formula  space group  method  normalized volume derivative of the magnetic moment, (V/M)(dM/dV)  bulk modulus [GPa]
monoclinic Ag2Cr2RhS6  #12  DFT (r2SCAN)  0.47  51.8